First-principles data

At the HSE06@PBE level, ZnSnS3 (R3c, No. 161) shows a computed lowest direct bandgap of 1.346 eV.